DFT results

At the r²SCAN level, the Gd₆Si₃B (011) surface (space group Amm2) shows a surface energy of 1.03 J/m2.
At the r2SCAN+D4 level, the Li₂Ag₄Te₃ (01-13) surface (space group P-3m1) (remark: perhaps lowered by a distortion) shows a surface energy of 0.36 J/m2.
At the r²SCAN level, the La₃Cu₃Bi₂Sb₂ (110) surface (space group I2₁3) shows a surface energy of 0.97 J/m2.
At the r²SCAN level, the (210) surface of MgCo2S4 (space group Fd-3m) (no spin) (remark: may be polar) shows a surface energy of 1.10 J/m2.
According to r²SCAN, the ThIrSb₃ (100) surface (space group Pbcm) has a surface energy of 0.76 J/m2.
At the r²SCAN level, the Zn₇GaCrSn₃ON₁₁ (120) surface (space group Pmn2₁) (without spin polarization) shows a surface energy of 1.31 J/m2.
According to r²SCAN, the ordered Ga₀.₂Al₀.₈N (11-21) surface (space group P3m1) (remark: may be polar) has a surface energy of 2.60 J/m2.
At the r2SCAN+U level, the (212) surface of BiFeO3 (space group P4mm) (remark: may be polar) shows a surface energy of 0.86 J/m2.
At the r²SCAN level, the Mg₂IrSn (0001) surface (space group P6₃/mmc) shows a surface energy of 0.95 J/m2.
At the r²SCAN level, the YBC₅ (100) surface (space group Amm2) shows a surface energy of 1.27 J/m2.
According to r2SCAN+rVV10, the (100) surface of CdCr2Te3 (space group I-4m2) has a surface energy of 0.41 J/m2.
According to PBEsol, the Ca₅Sm₂Rh (010) surface (space group Cmcm) (different surface termination) has a surface energy of 0.51 J/m2.
According to r²SCAN, the Sr₂CeO₄ (110) surface (space group Pbam) has a surface energy of 1.05 J/m2.
At the r²SCAN level, the (310) surface of γ′-Fe4N (space group Pm-3m) shows a surface energy of 1.98 J/m2.
At the r²SCAN level, the SrMnBiH (102) surface (space group P4/nmm) shows a surface energy of 0.50 J/m2.
At the r2SCAN+rVV10 level, the (111) surface of Sc2Zr2O (space group Fd-3m) shows a surface energy of 1.05 J/m2.